| Compound | Space group | System | Theory | Remark | Work function [eV] |
|---|---|---|---|---|---|
| cubic Al1 Co1 Hf1 Ru1 | F4̄3m | (110) surface plane, 8.6 Å film | DFT-PBEsol | - | 4.42 |
| rhombohedral As2 Cr1 La1 | R3̄m | (112̄0) surface plane, 4.0 Å film | DFT-HSE06 | - | 3.80 |
| monoclinic Co1 Ga1 Zr2 | P2₁/m | (010) surface plane, 5.6 Å film | DFT-PBEsol | - | 4.00 |
| tetragonal Ga1 Ni1 Zr4 | I422 | (100) surface plane, 13.3 Å film | DFT-r2SCAN | - | 3.05 |
| Ti2NbAl3 | Cmmm | (010) surface, 11.9 Å film | DFT-r2SCAN | - | 4.01 |
| IrIn2 | I4/mcm | (100) surface, 12.8 Å film | DFT-HSE06 | - | 4.01 |
| monoclinic Mo1 Te4 V1 | Cm | freestanding sheet, 2 layers | DFT (LDA) | doubtful | 5.00 |
| tetragonal Al2 La3 Mg1 | P4/mmm | (110) surface plane, 5.3 Å film | DFT-HSE06 | - | 2.57 |
| D019 Ni₃Sn | - | (101̄0) surface plane, 9.1 Å film | DFT-PBEsol | - | 4.51 |
| Pt4B | R-3m | (0001) surface, 21.0 Å film | DFT-PBEsol | - | 5.60 |
| tetragonal ordered Hf₀.₂Ti₀.₈C | I4/mmm | (110) surface plane, 8.7 Å film | OFR2 | - | 4.21 |
| ZrCoC | P-62m | (10-10) surface, 15.4 Å film | HSE12s | doubtful | 2.95 |
| Y5Zn | P4/mmm | (101) surface, 10.2 Å film | DFT-PBEsol | - | 3.06 |
| triclinic Ba1 Ga2 Ni3 | P1̄ | (100) surface plane, 8.2 Å film | vdW-DF | - | 2.31 |
| Ga1 Mg1 Pd1 | - | film, in (101̄0) orientation,, about 8 Å thick (on the ordered crystal's own axes), with Al for the outermost Ga | DFT-HSE06 | - | 4.26 |
| tetragonal Ga3 Pt1 Sr1 | I4mm | (100) surface plane, 8.7 Å film | r2SCAN+SOC | - | 3.84 |
| WRhPt | Imm2 | (100) surface, 5.5 Å film | DFT-PBEsol | - | 4.76 |
| Au1 Ba1 Sn1 | - | film, in (100) orientation,, about 10 Å thick (on the ordered crystal's own axes), with Pb for the outermost Sn | WC | doubtful | 3.15 |
| I2 Pd1 Te1 | - | substitutional S impurity at the I site (S_I) (2-fold site) in a sheet, 25% S | DFT-HSE06 | doubtful | 6.61 |
| tetragonal Cu1 Rh8 | I4/mmm | (110) surface plane, 16.9 Å film | DFT-r2SCAN | - | 5.13 |
| AuBiAs | P213 | (001) surface, 13.1 Å film | PBEsol+D3(BJ) | - | 4.23 |
| tetragonal Cu1 Sc1 Y1 | I4mm | (110) surface plane, 11.7 Å film | SOGGA | - | 3.06 |
| orthorhombic Ba1 Pd1 Sr2 | Cmcm | (001) surface plane, 20.7 Å film | HSE12s | - | 2.45 |
| tetragonal Al1 Au2 Ca1 Ga1 | P4/nmm | (100) surface plane, 8.6 Å film | optPBE-vdW | - | 4.15 |
| tetragonal Ag8 Ni1 | I4/mmm | (110) surface plane, 18.0 Å film | DFT-HSE06 | - | 4.19 |
| Mg3AuAg2 | - | (101) film, about 9 Å thick ({310} on the underlying cubic axes), with Cu for the outermost Ag | DFT-PBEsol | - | 3.70 |
| orthorhombic Fe1 Ni4 Pt3 | Immm | (010) surface plane, 9.4 Å film | r2SCAN+rVV10 | - | 5.18 |
| rhombohedral Mg1 Pd4 Sn2 Y1 | R3̄m | (101̄0) surface plane, 6.7 Å film | DFT (LDA) | - | 4.14 |
| ScHfP2 | I41/amd | (110) surface, 5.5 Å film | DFT (LDA) | - | 3.97 |
| TaRu6Ga5 | Cmmm | (010) surface, 12.8 Å film | rMS-RPBEl | - | 4.51 |
| Sc2PdAg | Fm-3m | (110) surface, 7.0 Å film | r2SCAN+rVV10+SOC | - | 3.60 |
| hexagonal Cu2 Pd1 Sn2 | P6̄m2 | (112̄0) surface plane, 6.6 Å film | SOGGA | - | 4.56 |